Simulation summary

r2SCAN+rVV10 with HSE06 band edges gives a film of tetragonal TaAs(001) on hexagonal GaN(112̄0) (remark: this method failed a lab check: a barrier's change between two metals on one substrate) an n-type barrier height of 0.770 eV and a p-type barrier height of 2.43 eV.
r2SCAN+rVV10 with HSE06 band edges predicts that a film of hexagonal NiSb(0001) on 4H-CdBr₂(0001) [4H polytype] (remark: this method failed a lab check: a barrier's change between two metals on one substrate) has an n-type barrier height of 0.120 eV and a p-type barrier height of 3.77 eV.
r2SCAN+rVV10 with HSE06 band edges predicts that Fm-3m Al(111) on Fm-3m K2S(111) (remark: this method failed a lab check: a barrier's change between two metals on one substrate) has an n-type barrier height of 2.60 eV and a p-type barrier height of 0.759 eV.
r2SCAN with hybrid band edges predicts that an a-TaTbO₄/4H-SiC gate stack (remark: a learned potential made the glass; this method failed a lab check: barrier for electrons; 4f levels left out) has a conduction band offset (CBO, TaTbO₄ relative to 4H-SiC) of 0.274 eV.
r2SCAN with HSE06 band edges predicts that Cd₂SeTe(110) covered by Gd (remark: this method failed a lab check: a barrier's change between two contacts on one III–V crystal; this method failed a lab check: a barrier's change between two nitrides or other such compounds on Si or Ge; 4f levels left out) has an n-type barrier height of -0.342 eV and a p-type barrier height of 1.44 eV.
r2SCAN+rVV10 with HSE06 band edges gives R-3m MoB2(10-14) on F-43m ZnSe(110) (remark: this method failed a lab check: a barrier's change between two metals on one substrate) an n-type barrier height of 0.689 eV and a p-type barrier height of 1.65 eV.
r2SCAN+rVV10 with HSE06 band edges predicts that P63/mmc Pt2B(0001) on F-43m AlSb(110), fit 3 (remark: this method failed a lab check: a barrier's change between two metals on one substrate) has an n-type barrier height of 0.871 eV and a p-type barrier height of 0.683 eV.
r2SCAN+rVV10 with HSE06 band edges gives a film of CsCl-type HoHg(100) on rock-salt MgO(100) (remark: this method failed a lab check: a barrier's change between two metals on one substrate; 4f levels left out) an n-type barrier height of 1.62 eV and a p-type barrier height of 5.07 eV.
r2SCAN with hybrid band edges predicts that an a-Si₀.₇La₀.₃O₁.₃₅N₀.₃₄/4H-SiC gate stack (remark: a learned potential made the glass; this method failed a lab check: barrier for electrons) has a conduction band offset (CBO, Si₀.₇La₀.₃O₁.₃₅N₀.₃₄ relative to 4H-SiC) of 1.95 eV.
r2SCAN+rVV10 with HSE06 band edges gives a film of hexagonal Ti(0001) on M-LiTa₃O₈(110) (remark: this method failed a lab check: a barrier's change between two metals on one substrate) an n-type barrier height of 0.283 eV and a p-type barrier height of 4.62 eV.
r2SCAN+rVV10 with HSE06 band edges gives a film of fcc Al(110) on cubic MgAl₂O₄(110) (remark: this method failed a lab check: a barrier's change between two metals on one substrate) an n-type barrier height of 2.90 eV and a p-type barrier height of 4.37 eV.
r2SCAN+rVV10 with HSE06 band edges predicts that a film of hexagonal YCu₅(0001) on cubic CdF₂(111) (remark: this method failed a lab check: a barrier's change between two metals on one substrate) has an n-type barrier height of 0.135 eV and a p-type barrier height of 5.09 eV.
r2SCAN+rVV10 with HSE06 band edges gives a film of rutile RuO₂(100) on monoclinic Ga₂O₃(100) (remark: this method failed a lab check: a barrier's change between two metals on one substrate) an n-type barrier height of 1.54 eV and a p-type barrier height of 2.63 eV.
r2SCAN with HSE06 band edges gives BeTe(001) covered by VN (remark: this method failed a lab check: a barrier's change between two contacts on one III–V crystal; this method failed a lab check: a barrier's change between two nitrides or other such compounds on Si or Ge) an n-type barrier height of 2.02 eV and a p-type barrier height of 0.392 eV.
r2SCAN+rVV10 with HSE06 band edges gives a film of orthorhombic Pd₃S(001) on cubic BaZrO₃(110) (remark: this method failed a lab check: a barrier's change between two metals on one substrate) an n-type barrier height of 1.65 eV and a p-type barrier height of 3.03 eV.
r2SCAN+rVV10 with HSE06 band edges predicts that a film of MoSi2-type TaNi₂(001) on hexagonal AlN(101̄0) (remark: this method failed a lab check: a barrier's change between two metals on one substrate) has an n-type barrier height of 2.96 eV and a p-type barrier height of 2.69 eV.
r2SCAN+rVV10 with HSE06 band edges gives a film of rutile IrO₂(101) on rhombohedral LaAlO₃(0001), coincidence cell 4 (remark: this method failed a lab check: a barrier's change between two metals on one substrate) an n-type barrier height of 1.36 eV and a p-type barrier height of 3.88 eV.
r2SCAN+rVV10 with HSE06 band edges gives a film of hcp Os(101̄0) on tetragonal SnO(001) (remark: this method failed a lab check: a barrier's change between two metals on one substrate) an n-type barrier height of 0.149 eV and a p-type barrier height of 0.0927 eV.
r2SCAN+rVV10 with HSE06 band edges predicts that a film of fcc Au(100) on cubic IrP₃(100) (remark: this method failed a lab check: a barrier's change between two metals on one substrate) has an n-type barrier height of 1.15 eV and a p-type barrier height of -0.454 eV.
r2SCAN+rVV10 with HSE06 band edges gives a film of orthorhombic Co₂Si(001) on orthorhombic MoO₃(100) (remark: this method failed a lab check: a barrier's change between two metals on one substrate) an n-type barrier height of 0.233 eV and a p-type barrier height of 2.97 eV.
r2SCAN with HSE06 band edges gives Ni3Si on Si(111) an n-type barrier height of 0.601 eV and a p-type barrier height of 0.518 eV.
Experimentally, Au on C (diamond) has a Schottky barrier for holes of 1.73 eV (early work, conflicting values reported). r2SCAN+rVV10 with HSE06 band edges gives a film of fcc Au(111) on cubic C(110), coincidence cell 2 (remark: this method failed a lab check: a barrier's change between two metals on one substrate) an n-type barrier height of 3.76 eV and a p-type barrier height of 1.54 eV.
r2SCAN+rVV10 with HSE06 band edges predicts that a film of orthorhombic Pd₂B(101) on hexagonal AlN(112̄0) (remark: this method failed a lab check: a barrier's change between two metals on one substrate) has an n-type barrier height of 3.11 eV and a p-type barrier height of 2.53 eV.
r2SCAN+rVV10 with HSE06 band edges predicts that Pm-3m TiRe(110) on P42/nmc ZrO2(100) (remark: this method failed a lab check: a barrier's change between two metals on one substrate) has an n-type barrier height of 1.26 eV and a p-type barrier height of 4.43 eV.
r2SCAN+rVV10 with HSE06 band edges predicts that Cr(110) on top of HfO₂(110) (polar orthorhombic hafnia structure) has an n-type barrier height of 1.86 eV.
r2SCAN+rVV10 with HSE06 band edges gives a film of fcc Rh(100) on 4H SiC(101̄0) (remark: this method failed a lab check: a barrier's change between two metals on one substrate) an n-type barrier height of 2.01 eV and a p-type barrier height of 1.13 eV.
r2SCAN+rVV10 with HSE06 band edges gives a film of cubic RhSi(100) on monoclinic ZrO₂(111̄) (remark: this method failed a lab check: a barrier's change between two metals on one substrate) an n-type barrier height of 1.29 eV and a p-type barrier height of 3.91 eV.
r2SCAN+rVV10 with HSE06 band edges gives a film of cubic Ir(100) on tetragonal WO₃(001) (remark: this method failed a lab check: a barrier's change between two metals on one substrate) an n-type barrier height of -0.545 eV and a p-type barrier height of 2.21 eV.
r2SCAN+rVV10 with HSE06 band edges gives a film of rutile RuO₂(110) on zircon-type HfSiO₄(100) (remark: this method failed a lab check: a barrier's change between two metals on one substrate) an n-type barrier height of 4.22 eV and a p-type barrier height of 3.07 eV.
r2SCAN+rVV10 with HSE06 band edges predicts that a film of hexagonal Cr₂AlC(0001) on cubic CaS(100) (remark: this method failed a lab check: a barrier's change between two metals on one substrate) has an n-type barrier height of 0.0683 eV and a p-type barrier height of 3.33 eV.
r2SCAN+rVV10 with HSE06 band edges gives monolayer InSe on ZrSiSe (remark: this method failed a lab check: a barrier's change between two contacts, against spectra) an n-type barrier height of 0.812 eV and a p-type barrier height of 1.60 eV.
r2SCAN with HSE06 band edges gives BeTe(110) covered by TiAl (remark: this method failed a lab check: a barrier's change between two contacts on one III–V crystal; this method failed a lab check: a barrier's change between two nitrides or other such compounds on Si or Ge) an n-type barrier height of 0.971 eV and a p-type barrier height of 1.44 eV.